DFT results

- InGaZnO4 in the amorphous state, reaction In-O + HBr → In-Br + H-O of one molecule with one In-O bond, at one 2.19 Å bond picked for a low transition state, with the attacked In bonded to 6 O, and the leaving O to 1 Zn and 3 In at angles of 93°, 98° and 128° to the bond, in the product: r²SCAN+rVV10 (remark: a learned potential made the glass; other bonds change too; the molecule falls apart with no barrier; the attacked bond doesn't fully break) net charge on the attacked In by Bader partitioning 1.94 e, partial charge (Bader) on the leaving O -1.30 e, atoms-in-molecules (AIM) net charge of the molecule's bromine -0.60 e, net Bader charge on the transferring H 0.62 e